## bond scission in adsorbed SiH₂F₂ yielding SiHF₂* + H* on the Si/Ti-terminated (131) plane of the C54 polymorph of TiSi₂ (Miller indices for a < b < c)
harmonic transition-state theory on rev-vdW-DF2 results
remark: this method missed its lab check on barriers
log10 of the forward rate coefficient in s⁻¹ at 200 °C: 13.0
log10 of the forward rate coefficient in s⁻¹ at 300 °C: 13.1
log10 of the forward rate coefficient in s⁻¹ at 400 °C: 13.1
log10 of the reverse rate constant in s⁻¹ at 300 °C, per site at unit coverages: 8.8
log10 of the reactive sticking coefficient at 300 °C: 0.0

## SiCl₃CH₂CHCH₂* → CH₂CHCH₂* + SiCl₃* step on the Si-terminated IrSi(011) surface, indexed with b < a < c
harmonic transition-state theory on rev-vdW-DF2 results
remark: this method missed its lab check on barriers
log10 of the forward rate coefficient in s⁻¹ at 200 °C: -0.6
log10 of the forward rate coefficient in s⁻¹ at 300 °C: 1.9
log10 of the forward rate coefficient in s⁻¹ at 400 °C: 3.7
log10 of the reverse rate constant in s⁻¹ at 300 °C, per site at unit coverages: -8.7
log10 of the reactive sticking coefficient at 300 °C: -6.3

## SiI₃OCH(CH₂N(CH₃)₂)(CH₃)_ad → dmap_ad + SiI₃_ad at the (111) surface of NiSi₂ (Si-terminated), dmap: 1-dimethylamino-2-propoxide
harmonic transition-state theory on optB88-vdW//rev-vdW-DF2 results
remark: the same calculation in rev-vdW-DF2 missed its lab check on barriers; only an estimate, as no saddle converged
log10 of the forward rate coefficient in s⁻¹ at 200 °C: 12.1
log10 of the forward rate coefficient in s⁻¹ at 300 °C: 12.3
log10 of the forward rate coefficient in s⁻¹ at 400 °C: 12.4
log10 of the reverse rate constant in s⁻¹ at 300 °C, per site at unit coverages: 3.0
log10 of the reactive sticking coefficient at 300 °C: 0.0

## the reaction CH3C(O)CHCCH2* + O* → CH3C(O)CHCCH* + OH* on Mo(321)
harmonic transition-state theory on rev-vdW-DF2 results
remark: this method missed its lab check on barriers
log10(kf/s⁻¹) at 200 °C, per site at unit coverages: 1.3
log10(kf/s⁻¹) at 300 °C, per site at unit coverages: 3.5
log10(kf/s⁻¹) at 400 °C, per site at unit coverages: 5.0
log10 of the reverse rate constant in s⁻¹ at 300 °C, per site at unit coverages: 2.6

## C₂H₅* → CH₃* + CH₂* on Si-terminated tetragonal WSi₂(112)
harmonic transition-state theory on RPBE//rev-vdW-DF2 results
log10 of the forward rate coefficient in s⁻¹ at 200 °C: -15.4
log10 of the forward rate coefficient in s⁻¹ at 300 °C: -10.5
log10 of the forward rate coefficient in s⁻¹ at 400 °C: -7.0

## bond scission of adsorbed CNC(CH₃)NC that gives CNC(CH₂)NC* and H* on ruthenium (0001)
harmonic transition-state theory on rev-vdW-DF2 results
remark: this method missed its lab check on barriers
log10 of the forward rate coefficient in s⁻¹ at 200 °C: 4.1
log10 of the forward rate coefficient in s⁻¹ at 300 °C: 5.4
log10 of the forward rate coefficient in s⁻¹ at 400 °C: 6.3
log10 of the reverse rate constant in s⁻¹ at 300 °C, per site at unit coverages: 6.5

## bond-breaking step that turns adsorbed CH₃C(CH₂)NCCHN into adsorbed CH₃C(CH)NCCHN plus hydrogen adatom on Al/Co-terminated CoAl(110)
harmonic transition-state theory on optB88-vdW//rev-vdW-DF2 results
remark: the same calculation in rev-vdW-DF2 missed its lab check on barriers
log10 of the forward rate coefficient in s⁻¹ at 200 °C: 11.3
log10 of the forward rate coefficient in s⁻¹ at 300 °C: 11.7
log10 of the forward rate coefficient in s⁻¹ at 400 °C: 12.0
log10 of the reverse rate constant in s⁻¹ at 300 °C, per site at unit coverages: 7.6

## the reaction Rh(CH2CHCH2)* + O* → Rh* + CH2CHCH2O* on Rh(111)
harmonic transition-state theory on optB88-vdW//rev-vdW-DF2 results
remark: the same calculation in rev-vdW-DF2 missed its lab check on barriers; the saddle is only one stage's, and another may be higher; DFT didn't follow the whole path
log10(kf/s⁻¹) at 200 °C, per site at unit coverages: -5.2
log10(kf/s⁻¹) at 300 °C, per site at unit coverages: -2.2
log10(kf/s⁻¹) at 400 °C, per site at unit coverages: -0.1
log10 of the reverse rate constant in s⁻¹ at 300 °C, per site at unit coverages: 6.6